amorphous InGaZnO4 quenched at 270 K/ps, O atom (bonded to 4 Zn; 2.87 Å from the defect) at an O vacancy holding one H (charge -1; as H on metal; the missing O was bonded to 2 In and 2 Zn; nearest metals Zn at 1.9 Å, In at 2.0 Å, In at 2.5 Å, Zn at 2.8 Å and In at 3.5 Å) by HSE06 on r²SCAN geometries (remark: such values missed their lab check; a learned potential made the glass; metals trap two of the electrons, and in HSE06 such forms are almost never as stable as charge +1; includes a lasting rearrangement of the glass) => C_Q (e²qQ/h) of ¹⁷O 0.61 MHz